Computed values

Crystal; Symmetry; Case; Functional; Remark; Isotropic ²⁷Al hyperfine coupling a [MHz]; Axial ²⁷Al hyperfine coupling b (A∥ = a + 2b) [MHz]
wurtzite AlN; P63mc; Cr on Al's site, charge -2, spin 5/2, about C3v symmetry, nucleus: Al with 4 N at 1.87 to 1.90 Å, 5.3 Å from the atom with the most spin, mean of 6 alike; DD-PBE0 on HSE06 geometries; the isotropic part lacks core polarization; 1.33; 0.17
alpha-aluminum(III) oxide; R-3c; Hf–Ca defect pair (Hf_Al–Ca_Al), charge +1, spin 1/2, about C1 symmetry, nucleus: Al with 6 O at 1.79 to 2.18 Å, 2.18 Å from the atom with the most spin; PBEsol on HSE06 geometries; the isotropic part lacks core polarization; -14.0; 0.06